Calculated properties

DFT-r2SCAN gives a periodically ordered alloy containing 1 Se_W per 16 W lattice sites in wolfram (#229) (uncharged W₁₅Se ordered cell, symmetry Pm-3m, pulled along [100] under uniaxial stress) a bond length d of the most stretched W–W pair at a tensile strain of 12.5% of 3.607 angstrom, a bond length d of the most stretched W–W pair at a tensile strain of 15% of 3.691 angstrom, a bond length d of the most stretched W–W pair at a tensile strain of 16.2% of 3.732 angstrom and a bond length d of the most stretched W–W pair at a tensile strain of 17.5% of 3.772 angstrom.